Task: estimate the optB88-vdW result for WTiZr2Si4 [Pmm2, #25].
Answer: D(E) averaged from about 0.2 eV below to about 0.2 eV above E_F 0.447 states/eV per atom